We ran SCAN on Y$_{2}$Ir$_{2}$In (Immm) (biaxially strained by +3% in the (100) plane) and found that its density of states within about 0.2 eV of the Fermi level is 0.646 states/eV per atom.
We ran r²SCAN on BaGe$_{2}$ (P$\bar{3}$m1) and found that its lowest optical phonon at the zone centre (negative if imaginary) is 101.2 cm⁻¹.
When NaLiCuPS$_{4}$ (I$\bar{4}$) (biaxially strained by +1.6% in the (001) plane) is calculated with HSE06, the computed smallest direct gap is 3.176 eV.
When NbIrZn (P$\bar{6}$m2) is calculated with HISS, the volume is 15.0 Å³ per atom.
When GaAlAsN (R3m) is calculated with r²SCAN, the density is 4.721 g/cm³, the mean distance to the nearest neighbour is 2.095 Å, the lattice constant a is 3.565 Å, the lattice constant c is 35.60 Å and the mean distance from the N site to its 4 nearest neighbours is 2.071 Å.
We ran optB88-vdW on Ba$_{2}$BO$_{3}$Br (P321) and found that its mean electron effective mass is 0.50 electron masses.
We ran HSE06 on Ti2PdN (R3m) and found that its computed band gap is 0.00 eV.
We ran PET-OMat-S (machine-learned potential) on HfPtGe$_{2}$ (P4/nmm) and found that its shear modulus (Hill average) is 48.67 GPa, its Young's modulus (Hill average) is 129.5 GPa, its elastic constant C11 is 173.1 GPa, its elastic constant C12 is 135.7 GPa, its elastic constant C13 is 84.81 GPa and its elastic constant C33 is 190.5 GPa.
When ZrCoAs (F-43m) is calculated with SCAN0, the computed smallest direct gap is 3.800 eV.
When BaP$_{3}$ (C2/m) (biaxially strained by +2% in the (100) plane) is calculated with r²SCAN, the volume is 25.5 Å³ per atom.
When ZrSn$_{2}$S$_{3}$Se$_{3}$ (P3m1) (biaxially strained by +1% in the (0001) plane, cell otherwise fixed) is calculated with LDA, the energy relative to the unstrained cell is 2.102 meV/atom and the mean in-plane stress, positive in tension is 1.496 GPa.
We ran r²SCAN on ZnIn$_{2}$GeO$_{6}$ (R$\bar{3}$) (remark: doubtful: two programs disagree under PBEsol) and found that its hole mass (harmonic mean over directions) is 2.900 m_e.
We ran PBEsol on VTaO$_{4}$ (F222) (remark: not the ground state) and found that its density of states within about 0.4 eV of the Fermi level is 0.591 states/eV per atom, its highest zone-centre vibration of the computed cell is 862.2 cm⁻¹ and its largest spin moment on one atom is 1.312 μB.
When LaPdGaSi (R3m) is calculated with PBEsol, the volume is 20.1 Å³ per atom.
We ran vdW-DF3-opt1 on C15 LaRh2 (Fd-3m) and found that its density of states within about 0.2 eV of the Fermi level is 0.507 states/eV per atom.
We ran GLLB-SC on wurtzite BeO (P6$_{3}$mc) (ε = +2% along [11$\bar{2}$0], all other strain components zero) and found that its computed smallest direct gap is 11.02 eV. Experiment gives unstrained BeO (P63mc) a band gap of 10.5 eV.